Simulation summary

When the Ba3ZnO4 (010) surface in No. 26 is calculated with DFT-r2SCAN, the IP is 3.47 eV.
We ran r2SCAN+rVV10 on WMoO6 in Pmn21 and found that its calculated density is 6.35 g/cc, its decomposition energy (negative if stable) is 49 meV/atom and its E_coh per atom is 6.10 eV/atom.
We ran DFT-r2SCAN on the B2 RhGa (110) surface in No. 221 and found that its surface formation energy is 1.29 J/m^2.
We ran r2SCAN+rVV10 on LaPa3C4 in P4/mmm and found that its ΔH_f is -0.36 eV/atom.
When Cd3PtS4 in P-43m is calculated with r2SCAN+rVV10, the max. atomic moment is 0.79 Bohr magnetons, the volume magnetization μ_0M is 0.00 T, the absolute spin polarisation at the Fermi level is 0.00 % and the E(lowest non-FM order) − E(FM) is -7.9 meV per magnetic atom.
We ran a fit to the RPA's screening (on r2SCAN's bands) on Zn3Ga2N4 in No. 194 and found that its inverse screening length μ is 1.36 Å⁻¹.
We ran DFT-r2SCAN on FePd2 in No. 139 and found that its total magnetic moment per atom is 1.30 μ_B/atom.
When Sc2Ga4O9 in C2/m is calculated with DFT-r2SCAN, the shear modulus is 72 GPa and the modulus of elasticity is 190 GPa.
When the Ti5Pd25Te8 (001) surface in No. 87 is calculated with DFT-PBEsol, the surface formation energy is 0.10 J/m^2.
We ran DFT-r2SCAN on Ti9C6Sb2Cl4 in No. 12 and found that its calculated density is 4.85 g/cc, its decomposition energy (negative if stable) is 150 meV/atom, its E_coh per atom is 5.72 eV/atom and its DOS at the Fermi level is 0.39 per eV per atom.
When CsGaC9Te2 in No. 69 is calculated with DFT (LDA), the total magnetic moment per atom is 0.00 μ_B/atom.
We ran r2SCAN+rVV10 on the CsXe34I (11-21) surface in No. 187 and found that its surface formation energy is 0.09 J/m^2.
We ran DFT-PBEsol on Ta5Te4 in No. 87 and found that its bulk modulus K is 100 GPa.
We ran r2SCAN+rVV10 on TlCl in No. 63 and found that its calculated density is 6.77 g/cc, its decomposition energy (negative if stable) is 14 meV/atom and its E_coh per atom is 3.01 eV/atom. As measured, TlCl (Pm-3m) has a density of 7004 kg/m³ (303 K) and a cohesive energy of 508 kJ/mol (heats of formation).
When Rb4P2S6 in P21/c is calculated with r2SCAN+rVV10, the energy of the self-trapped hole level above the valence band maximum is 1.23 eV and the hole self-trapping energy is 0.38 eV.
We ran DFT (LDA) on Ir2Pt2Zn in No. 166 and found that its bulk modulus K is 305 GPa.